Q: What does GGA-PBEsol give for Hf₂Ag₇Au in Amm2, #38 (remark: doubtful: it relaxed to a cell whose proportions differ from the given one's by over 8%)?
A: The calculated VBM–CBM gap is 0.0 eV.